Q: What does HSE06 give for thenardite-type Cd2SiO4?
A: The heat of formation is -1.9 eV/atom.

Task: estimate the r²SCAN result for Ti3Ni (space group Pm-3n).
Answer: heat of formation -0.2 eV/atom